{"compound": "AlAs", "space_group": "No. 216", "system": "under a constant hydrostatic tension of 2 GPa, in tension along [111], other stresses relaxed, stress and strain counted from the hydrostatic state", "method": "r²SCAN", "strain enthalpy (at 15% tensile strain) [meV/atom]": 171.4, "strain enthalpy (at 17.5% tensile strain) [meV/atom]": 216.7}
{"compound": "PtAl2", "space_group": "No. 225", "system": "fluorite-type structure, under a constant hydrostatic pressure of 8 GPa, in shear on (001) along [110], other stresses relaxed, stress and strain counted from the hydrostatic state", "method": "r²SCAN", "remark": "past the first instability in r2SCAN", "strain enthalpy (at 10.5% shear strain) [meV/atom]": 27.3, "strain enthalpy (at 14% shear strain) [meV/atom]": 46.6, "strain enthalpy (at 17.5% shear strain) [meV/atom]": 69.1, "strain enthalpy (at 21% shear strain) [meV/atom]": 93.9, "strain enthalpy (at 24.5% shear strain) [meV/atom]": 121.3, "strain enthalpy (at 28% shear strain) [meV/atom]": 150.8}